[HSE06 hybrid DFT] InO2Sc3 (space group Pmmn, No. 59), In_Sc^0 (12-fold site), 24-atom host supercell, chemical potentials taken from the elemental phases (remark: doubtful: it includes the strain energy of another functional's geometry): formation energy = 2.71 eV
[optPBE-vdW] B31 nickel monosilicide, V_Si^0, supercell of 32 atoms, under silicon-rich conditions (remark: doubtful: it includes the strain energy of another functional's geometry): formation energy = 1.31 eV
[HSE06 hybrid DFT] Hg3S6Se2Zn5 (space group P3m1, No. 156), V_Se^0 (site 1 of 2), 48-atom host supercell, chemical potentials taken from the elemental phases (remark: doubtful: it includes the strain energy of another functional's geometry): formation energy = 0.73 eV
[DFT (PBEsol)] Rh4Cu2B3 (space group Amm2), neutral Rh vacancy (site 2 of 4), 36-atom cell, from the pure elements: formation energy = 2.67 eV